DFT results

Task: estimate the PET-OMAD-S (machine-learned potential) result for ZrNi₂P₂ (P3̄m1).
Answer: lowest Γ-point phonon frequency excluding acoustic modes (imaginary reported as negative) 141.5 cm⁻¹

Task: estimate the PET-OMAD-S (machine-learned potential) result for Ca₂GeSe₃ (P3̄m1).
Answer: lowest Γ-point phonon frequency excluding acoustic modes (imaginary reported as negative) 54.02 cm⁻¹

Q: What does SevenNet-l3i5+D3(BJ) (machine-learned potential) give for ordered Ba₀.₅Ca₀.₅PdO₃ (Amm2)?
A: The lowest Γ-point phonon frequency excluding acoustic modes (imaginary reported as negative) is 98.56 cm⁻¹.

Q: What does r2SCAN give for tau-MnAl (P4/mmm) (-1.6% biaxial strain in the (110) plane)?
A: The lowest Γ-point phonon frequency excluding acoustic modes (imaginary reported as negative) is 276.9 cm⁻¹.

Q: What does PET-OMat-S (machine-learned potential) give for ReFe₄ (I4/mmm)?
A: The lowest Γ-point phonon frequency excluding acoustic modes (imaginary reported as negative) is 135.8 cm⁻¹.

Task: estimate the r2SCAN+D3(BJ)-ATM result for Sr₂ZnO₂ClBr (I4mm).
Answer: lowest Γ-point phonon frequency excluding acoustic modes (imaginary reported as negative) 84.68 cm⁻¹, direction-averaged optical dielectric constant 3.646, zero-frequency electronic refractive index (directional average) 1.909 and ne − no 0.001

Q: What does r2SCAN give for ScCu₂GaO₄ (P3̄m1) (+2.25% isotropic strain within the (0001) plane)?
A: The lowest Γ-point phonon frequency excluding acoustic modes (imaginary reported as negative) is -32.82 cm⁻¹.

Q: What does PET-OMat-S+D3(BJ) (machine-learned potential) give for WMo₂S₄Te₂ (Cm) (uniaxial strain ε = +2% along [010])?
A: The lowest Γ-point phonon frequency excluding acoustic modes (imaginary reported as negative) is 86.31 cm⁻¹.

Q: What does HSE06 give for AgNi3Al4 (Cmmm)?
A: The lowest Γ-point phonon frequency excluding acoustic modes (imaginary reported as negative) is 103.0 cm⁻¹.

Task: estimate the HSE06 result for NbO (Pm-3m) (+1% biaxial strain in the (110) plane).
Answer: lowest Γ-point phonon frequency excluding acoustic modes (imaginary reported as negative) 123.0 cm⁻¹

Task: estimate the PBEsol result for SrCaZnS3 (C2/c).
Answer: lowest Γ-point phonon frequency excluding acoustic modes (imaginary reported as negative) -139.1 cm⁻¹, direction-averaged optical dielectric constant 6.363 and zero-frequency electronic refractive index (directional average) 2.522

Q: What does PBEsol give for CuAgBi (P6₃mc)?
A: The lowest Γ-point phonon frequency excluding acoustic modes (imaginary reported as negative) is 41.85 cm⁻¹.

Task: estimate the LDA result for 1T-hafnium diselenide (uniaxially strained by +1.6% along [11̄00], zero transverse strain).
Answer: lowest Γ-point phonon frequency excluding acoustic modes (imaginary reported as negative) 98.24 cm⁻¹

Q: What does r2SCAN give for Cu₃AsS₄ (P4̄3m) (+1% isotropic strain within the (111) plane)?
A: The lowest Γ-point phonon frequency excluding acoustic modes (imaginary reported as negative) is 77.75 cm⁻¹.

Task: estimate the PBEsol result for ordered Al₀.₅In₁.₅O₃ (R3).
Answer: lowest Γ-point phonon frequency excluding acoustic modes (imaginary reported as negative) 132.2 cm⁻¹, direction-averaged optical dielectric constant 4.648, zero-frequency electronic refractive index (directional average) 2.156 and ne − no -0.059

Q: What does PBEsol give for NbAuLi (Cmme) (at 6 GPa)?
A: The lowest Γ-point phonon frequency excluding acoustic modes (imaginary reported as negative) is 49.65 cm⁻¹.